Within DFT-PBEsol, FeMn4Ge3 (space group P4/mmm) is found to have an electronic DOS in a window of about ±0.2 eV centered on the Fermi energy of 0.918 states/eV per atom, a spin polarisation in the vicinity of the Fermi level of -22.17 % and a largest local spin magnetic moment μ_spin of 1.877 μ_B.

LaIr2 (space group Fd-3m) was studied in vdW-DF-C09, where its electronic DOS in a window of about ±0.2 eV centered on the Fermi energy equals 0.549 states/eV per atom.